Calculated properties

1. 2H-SiC (space group P63mc), (10-10) surface, 10.7 Å film, hydrogen-capped: PBEsol calculated Eg (direct) 2.912 eV; vs experiment: bulk SiC (cubic, F-43m): smallest direct gap = 6.0 eV (300 K)
2. rhombohedral WS2, two-dimensional crystal, 4 layers: r2SCAN+rVV10 (remark: doubtful) electron affinity 3.95 eV
3. TiHf4Ta3Si8 (space group Pmm2, #25): r²SCAN mean density of states in a window of roughly ±0.4 eV centred on EF 0.478 states/eV per atom
4. SnPbSeTe (space group P4/nmm), neutral Cu interstitial, 32-atom cell, from the pure elements: rev-vdW-DF2 (remark: doubtful) formation enthalpy 0.86 eV
5. Zn3MgO4 (space group Pmm2, #25), nitrogen dopant on an oxygen site (next to 2 Mg and 2 Zn), 25% N: WC (remark: doubtful: the moment doesn't fit the electron count, so bands are partly filled on this k-mesh) net μ_spin per cell 0.674 μB, largest on-site spin moment 0.296 μB
6. Sn2GeSi (space group R3m, #160), (11-20) surface, 8.6 Å film, hydrogen-capped: optB86b-vdW calculated band-gap energy 0.99 eV
7. r-BN (space group R3m), sheet, 2 layers: rev-vdW-DF2 cleaving energy 0.38 J/m²
8. ZnMg2O3 (space group Immm, #71), (010) surface, 4.3 Å film: PBE+D4 (remark: doubtful: it includes the strain energy of another functional's geometry) surface energy per unit area 1.06 J/m²
9. BiMn (space group P6_3/mmc, #194), antimony dopant on a bismuth site, 25% Sb: LDA cell length a 4.073 Å, lattice parameter c 5.444 Å, ⟨d⟩ from the doped site to its 6 NNs 2.673 Å, change in cell volume per atom -3.981 %
10. LiSbO2 (space group P4mm, #99), two-dimensional crystal, 3 layers: rVV10 (remark: doubtful) electron affinity 3.53 eV
11. Al2Ti (space group Cmmm, #65), (010) surface, 6.1 Å film: PBEsol (remark: doubtful: the k-mesh, or the interpolation on it, may be too coarse) mean density of states in a window of roughly ±0.2 eV centred on EF 0.426 states/eV per atom
12. GaInSb2 (space group P3m1, #156): PBEsol cell volume per atom 31.6 Å3/atom
13. Hg2STe (space group R3m): PBEsol cell length a 4.384 Å, lattice parameter c 21.58 Å
14. NiPt2CoFe4 (space group Amm2, #38), gallium dopant on a platinum site (site 1 of 2), 12.5% Ga: PBEsol cell length a 4.176 Å, lattice constant b 5.139 Å, lattice parameter c 8.951 Å, ⟨d⟩ from the doped site to its 12 NNs 2.566 Å, change in cell volume per atom -0.901 %
15. In2PBr (space group Pmn21), (100) surface, 4.1 Å film: PBEsol+D3(BJ) surface energy per unit area 0.36 J/m²
16. PbSn (space group R-3m), (11-20) surface, 6.8 Å film: PBEsol surface energy per unit area 0.34 J/m²